First-principles data

Formula; Symmetry; Theory; Result
Hf5Si4; P41212; r2SCAN; "N(EF) with SOC 0.52 per eV per atom; cohesive energy Ec including the spin-orbit interaction 6.26 eV per atom"
KCr5Te8; C2/m; r²SCAN+rVV10; N(EF) with SOC 0.29 per eV per atom
Ca3Ni2Cu2Sb4; P-3m1; r2SCAN; N(EF) with SOC 0.47 per eV per atom
SrY3Pt8; P3m1; r2SCAN; N(EF) with SOC 0.58 per eV per atom
Hf8C4ON3; R-3m; r2SCAN; "N(EF) with SOC 0.19 per eV per atom; cohesive energy Ec including the spin-orbit interaction 7.63 eV per atom"
ZrTaGa; P4/nmm; r2SCAN; N(EF) with SOC 0.79 per eV per atom
Ba2Pt3AgIn4; P-4m2; r2SCAN; N(EF) with SOC 0.54 per eV per atom
Hf2ZrSb; Cmcm; r2SCAN; N(EF) with SOC 0.80 per eV per atom
Au2AlSn; R-3m; r2SCAN; N(EF) with SOC 0.33 per eV per atom
MgIrPdGa; F-43m; r2SCAN; N(EF) with SOC 0.37 per eV per atom
Sr2ScTeO6; R-3; r2SCAN; N(EF) with SOC 0.30 per eV per atom
K4IrH6; Im-3m; r2SCAN; "N(EF) with SOC 0.21 per eV per atom; cohesive energy Ec including the spin-orbit interaction 2.52 eV per atom"